Computed values

At the DFT (r2SCAN) level, Al6Rh3Ni2Co (space group Pm, monoclinic) shows a mean distance from the Rh site to its 14 nearest neighbours of 2.717 Å.